DFT results

alpha-Al₂O₃, Ga–C defect pair (Ga_Al–C_Al), charge +3, spin 1, about C1 symmetry, nucleus: O with 3 Al at 1.88 to 2.02 Å, with the most spin
functional: DD-PBE0 on HSE06 geometries
isotropic ¹⁷O hyperfine coupling a: -30.1 MHz
axial ¹⁷O hyperfine coupling b (A∥ = a + 2b): -62.3 MHz
quadrupole coupling eQVzz/h of ¹⁷O: -13.0 MHz
net spin on the atom (in its Voronoi cell): 0.811 electrons

baddeleyite (ZrO₂), Se atom occupying an O lattice site, charge +3, spin 1/2, on the O site with 3 Zr at a mean 2.09 Å, about C1 symmetry, nucleus: O with 1 Se at 1.90 Å and 3 Zr at 2.23 to 2.26 Å, 1.9 Å from the atom with the most spin
functional: PBEsol on HSE06 geometries
remark: this charge is never the stable one
isotropic ¹⁷O hyperfine coupling a: -18.3 MHz
axial ¹⁷O hyperfine coupling b (A∥ = a + 2b): -13.5 MHz
quadrupole coupling eQVzz/h of ¹⁷O: -5.65 MHz
net spin on the atom (in its Voronoi cell): 0.081 electrons

low quartz (SiO₂), K–Ga defect pair (Kᵢ–Ga_Si), charge +1, spin 1/2, about C1 symmetry, nucleus: O with 2 Si at 1.60 to 1.63 Å, 2.52 Å from the atom with the most spin
functional: PBEsol on HSE06 geometries
remark: HSE06, which gave the structure, may spread the hole too far
isotropic ¹⁷O hyperfine coupling a: -11.2 MHz
axial ¹⁷O hyperfine coupling b (A∥ = a + 2b): -16.2 MHz
quadrupole coupling eQVzz/h of ¹⁷O: -4.25 MHz
net spin on the atom (in its Voronoi cell): 0.098 electrons

o-HfO₂ (Pca2₁, #29), N–Al defect pair (N_O–Al_Hf), charge +1, spin 1/2, on the O site with 3 Hf at a mean 2.10 Å, about C1 symmetry, nucleus: O with 1 N at 1.41 Å and 2 Hf at 2.15 to 2.27 Å, 1.41 Å from the atom with the most spin
functional: r2SCAN on HSE06 geometries
remark: the electron may be partly the host's own; in a test radical the isotropic part was over 25% off the all-electron value
isotropic ¹⁷O hyperfine coupling a: -18.1 MHz
axial ¹⁷O hyperfine coupling b (A∥ = a + 2b): -18.1 MHz

beta-Ga₂O₃, Zn–S defect pair (Zn_Ga–S_O), charge 0, spin 1/2, on the Ga site with 4 O at a mean 1.84 Å and the O site with 3 Ga at a mean 1.91 Å, about Cs symmetry, nucleus: O with 3 Ga at 1.84 to 1.95 Å, 2.89 Å from the atom with the most spin, mean of 2 alike
functional: PBEsol on HSE06 geometries
remark: this charge is never the stable one
isotropic ¹⁷O hyperfine coupling a: -10.7 MHz
axial ¹⁷O hyperfine coupling b (A∥ = a + 2b): -8.93 MHz
quadrupole coupling eQVzz/h of ¹⁷O: 4.88 MHz
net spin on the atom (in its Voronoi cell): 0.056 electrons

hexagonal La₂O₃ (P3̄m1, #164), Bi atom occupying a La lattice site, charge +1, spin 1/2, about C3v symmetry, nucleus: O with 5 La at 2.53 to 2.77 Å, 3.15 Å from the atom with the most spin, mean of 3 alike
functional: DD-PBE0 on HSE06 geometries
remark: this charge is never the stable one
isotropic ¹⁷O hyperfine coupling a: -8.67 MHz
axial ¹⁷O hyperfine coupling b (A∥ = a + 2b): -9.54 MHz
quadrupole coupling eQVzz/h of ¹⁷O: -1.07 MHz
net spin on the atom (in its Voronoi cell): 0.059 electrons

tetragonal SrTiO3 (I4/mcm), Ir on Ti's site, charge +2, spin 3/2, about C1 symmetry, nucleus: O with 1 Ir at 1.89 Å, 1 Ti at 2.13 Å and 2 Sr at 2.72 to 2.76 Å, 1.89 Å from the atom with the most spin
functional: PBEsol on HSE06 geometries
remark: some of the distortion may be the host's own
isotropic ¹⁷O hyperfine coupling a: -2.22 MHz
axial ¹⁷O hyperfine coupling b (A∥ = a + 2b): 6.06 MHz
quadrupole coupling eQVzz/h of ¹⁷O: -4.50 MHz
net spin on the atom (in its Voronoi cell): 0.241 electrons

MgO, Nb atom occupying a Mg lattice site, charge +2, spin 1/2, about D4h symmetry, nucleus: O with 1 Nb at 2.00 Å and 5 Mg at 2.18 to 2.27 Å, 2.0 Å from the atom with the most spin, mean of 2 alike
functional: r2SCAN on HSE06 geometries
remark: in a test radical the isotropic part was over 25% off the all-electron value
isotropic ¹⁷O hyperfine coupling a: 2.12 MHz
axial ¹⁷O hyperfine coupling b (A∥ = a + 2b): -0.86 MHz

wurtzite ZnO (P63mc), Li on Zn's site next to Na on Zn's site, charge -1, spin 1/2, about C1 symmetry, nucleus: O with 2 Zn at 1.99 to 2.01 Å, 1 Li at 2.04 Å and 1 Na at 2.28 Å, with the most spin
functional: r2SCAN on HSE06 geometries
remark: in a test radical the isotropic part was over 25% off the all-electron value
isotropic ¹⁷O hyperfine coupling a: -63.1 MHz
axial ¹⁷O hyperfine coupling b (A∥ = a + 2b): -78.6 MHz

rutile TiO₂ (P4₂/mnm, #136), Pd atom occupying a Ti lattice site, charge -1, spin 1/2, about D2h symmetry, nucleus: O with 2 Ti at 1.88 to 1.97 Å and 1 Pd at 2.02 Å, 2.02 Å from the atom with the most spin, mean of 4 alike
functional: r2SCAN on HSE06 geometries
remark: in a test radical the isotropic part was over 25% off the all-electron value
isotropic ¹⁷O hyperfine coupling a: -15.6 MHz
axial ¹⁷O hyperfine coupling b (A∥ = a + 2b): -1.66 MHz

bixbyite In₂O₃, Mg–Ga defect pair (Mg_In–Ga_In), charge 0, spin 1/2, on the In site with 6 O at a mean 2.18 Å and the In site with 6 O at a mean 2.19 Å, about C1 symmetry, nucleus: O with 1 Mg at 2.09 Å and 3 In at 2.18 to 2.29 Å, 2.58 Å from the atom with the most spin
functional: DD-PBE0 on HSE06 geometries
remark: a lower, rearranged state exists
isotropic ¹⁷O hyperfine coupling a: -25.7 MHz
axial ¹⁷O hyperfine coupling b (A∥ = a + 2b): -24.8 MHz
quadrupole coupling eQVzz/h of ¹⁷O: 1.72 MHz
net spin on the atom (in its Voronoi cell): 0.147 electrons

HfZrO₄ (Pc, #7), Sc–Ga defect pair (Sc_Hf–Ga_Hf), polar orthorhombic phase, Hf and Zr in alternate (001) planes, charge -1, spin 1/2, about C1 symmetry, nucleus: O with 1 Ga at 2.00 Å, 1 Zr at 2.34 Å and 1 Sc at 2.41 Å, with the most spin
functional: r2SCAN on HSE06 geometries
remark: this charge is never the stable one; in a test radical the isotropic part was over 25% off the all-electron value
isotropic ¹⁷O hyperfine coupling a: -92.4 MHz
axial ¹⁷O hyperfine coupling b (A∥ = a + 2b): -113 MHz

α-quartz GeO₂, N–Al defect pair (N_O–Al_Ge), charge 0, spin 1, about C1 symmetry, nucleus: O with 1 Al at 1.71 Å and 1 Ge at 1.71 Å, 2.82 Å from the atom with the most spin
functional: HSE06
isotropic ¹⁷O hyperfine coupling a: -3.47 MHz
axial ¹⁷O hyperfine coupling b (A∥ = a + 2b): -2.22 MHz
quadrupole coupling eQVzz/h of ¹⁷O: -5.95 MHz
field-gradient asymmetry η: 0.23
net spin on the atom (in its Voronoi cell): 0.023 electrons
net s spin on the atom (in its PAW sphere): 0.001 electrons

rutile SnO₂, Zn–Sb defect pair (Zn_Sn–Sb_Sn), charge +1, spin 1, about C1 symmetry, nucleus: O with 2 Sn at 2.17 to 2.18 Å and 1 Zn at 2.22 Å, 2.9 Å from the atom with the most spin
functional: DD-PBE0 on HSE06 geometries
isotropic ¹⁷O hyperfine coupling a: -24.6 MHz
axial ¹⁷O hyperfine coupling b (A∥ = a + 2b): -66.4 MHz
quadrupole coupling eQVzz/h of ¹⁷O: -13.7 MHz
net spin on the atom (in its Voronoi cell): 0.923 electrons

cubic Y₂O₃, Ge–Ge defect pair (Ge_Y–Ge_Y), charge +1, spin 1/2, on the Y site with 6 O at a mean 2.28 Å and the Y site with 6 O at a mean 2.28 Å, about C1 symmetry, nucleus: O with 1 Ge at 1.82 Å and 2 Y at 2.26 to 2.32 Å, 1.82 Å from the atom with the most spin
functional: PBEsol on HSE06 geometries
remark: this charge is never the stable one
isotropic ¹⁷O hyperfine coupling a: -43.8 MHz
axial ¹⁷O hyperfine coupling b (A∥ = a + 2b): -14.3 MHz
quadrupole coupling eQVzz/h of ¹⁷O: -5.06 MHz
net spin on the atom (in its Voronoi cell): 0.094 electrons

Si2N2O (Cmc21), Bi on Si's site, charge -2, spin 1/2, about C1 symmetry, nucleus: O with 2 Si at 1.64 Å, 2.82 Å from the atom with the most spin
functional: HSE06
remark: this charge is never the stable one
isotropic ¹⁷O hyperfine coupling a: -4.13 MHz
axial ¹⁷O hyperfine coupling b (A∥ = a + 2b): -1.36 MHz
quadrupole coupling eQVzz/h of ¹⁷O: -5.68 MHz
field-gradient asymmetry η: 0.12
net spin on the atom (in its Voronoi cell): 0.025 electrons
net p spin on the atom (in its PAW sphere): 0.005 electrons

GaAs, H–O defect pair (Hᵢ–O_As), charge +1, spin 1/2, about Cs symmetry, nucleus: O with 1 H at 0.99 Å and 2 Ga at 2.02 to 2.03 Å, part of the defect, 3.24 Å from the atom with the most spin
functional: DD-PBE0 on HSE06 geometries
remark: this charge is never the stable one
isotropic ¹⁷O hyperfine coupling a: -93.4 MHz
axial ¹⁷O hyperfine coupling b (A∥ = a + 2b): -8.67 MHz
quadrupole coupling eQVzz/h of ¹⁷O: 6.88 MHz
net spin on the atom (in its Voronoi cell): 0.056 electrons

HfSiO₄ (I4₁/amd, #141), vacancy–Ti defect pair (v_O–Ti_Hf), charge -2, spin 1, about Cs symmetry, nucleus: O with 1 Si at 1.61 Å, 1 Hf at 2.06 Å and 1 Ti at 2.27 Å, 2.27 Å from the atom with the most spin, mean of 2 alike
functional: HSE06
isotropic ¹⁷O hyperfine coupling a: -1.27 MHz
axial ¹⁷O hyperfine coupling b (A∥ = a + 2b): -1.23 MHz
quadrupole coupling eQVzz/h of ¹⁷O: -3.34 MHz
field-gradient asymmetry η: 0.53
net spin on the atom (in its Voronoi cell): 0.029 electrons
net p spin on the atom (in its PAW sphere): 0.006 electrons